DFT results

- Fe [No. 166]: r2SCAN formation energy 0.14 eV/atom
- Ra2ZnN2 [I4/mmm]: r2SCAN formation energy -0.45 eV/atom
- Cu<sub>2</sub>RbCs<sub>3</sub>As<sub>2</sub> [No. 6]: r²SCAN+rVV10 formation energy -0.44 eV/atom
- Ba2Pt3ZnSi4 [P-4m2]: r2SCAN formation energy -0.74 eV/atom
- AuSrSb [No. 194]: r²SCAN+rVV10 formation energy -1.00 eV/atom
- IrFeTi<sub>4</sub> [No. 123]: r2SCAN formation energy -0.42 eV/atom
- LaCo2 [P6/mmm]: r2SCAN formation energy 0.01 eV/atom
- C<sub>11</sub>H<sub>8</sub>IN<sub>3</sub>O<sub>2</sub> [No. 2]: r²SCAN+rVV10 formation energy -0.09 eV/atom
- PdTi<sub>2</sub>C [No. 166]: r2SCAN formation energy -0.77 eV/atom
- Hg<sub>2</sub>CsCl<sub>4</sub> [No. 2]: r²SCAN+rVV10 formation energy -1.23 eV/atom
- CoCa<sub>2</sub>O<sub>4</sub> [No. 14]: r²SCAN+U formation energy -2.29 eV/atom
- OsBaO<sub>4</sub>Br [No. 12]: r²SCAN+rVV10 formation energy -1.66 eV/atom